DFT results

According to DD-PBE0, an intact H<sub>2</sub> molecule in the interstitial space of amorphous In–Ga–Zn oxide (In/Ga/Zn = 5/1/6) (remark: a learned potential made the glass; not checked against measurements) has a standard deviation over sites beside voids of the lowest single-hop barrier (charge 0, from H2 to one H on metal and a hydroxyl) of 0.24 eV and a standard deviation over sites beside voids of the lowest single-hop barrier (charge 0, H2 moves to another place) of 0.34 eV.
According to RPBE//r2SCAN+rVV10, the removal of one surface atom as MgF2(g) on initially bare MgO(100), after adsorbing 17.0 HF per nm² (1.41 nm² cell) (remark: not checked against measurements; a rebuilt layer, which a real surface needn't reach; an upper bound) has a removal energy (at the easiest site found, with any ligands taken from the surface) of 2.75 eV.